At the DFT-PBE level, PrFe$_2$B$_6$ (#65) shows a shear modulus G of 166 GPa and a Young's modulus E of 392 GPa.